When GaN (P63mc) is measured, the static permittivity is 9 (300 K). r2SCAN+D3 predicts that hexagonal gallium mononitride has a static ε_r of 9.8.